When Pb<sub>2</sub>ZrTiO<sub>6</sub> (I4mm, no. 107) is calculated with DFT (r2SCAN) (remark: doubtful: the cell and its end members may not have kept one structure), the enthalpy of mixing ΔH<sub>mix</sub> from the P4mm end members PbTiO<sub>3</sub> and PbZrO<sub>3</sub> is 5.647 meV per atom.